DFT results

Crystal  Symmetry  Case  Theory  Remark  Bond length H-Al (at the defect) [Å]  Mean distance from Si to 2 O neighbours (for the defect's Si) [Å]
rhombohedral lanthanum aluminium oxide  R-3c  silicon substituting for aluminum adjacent to hydrogen at an interstitial site (Si_Al–H_i), C1 geometry, q = 0  RPBE at r²SCAN's lattice  may depend on the cell's size and k-points  1.843  1.772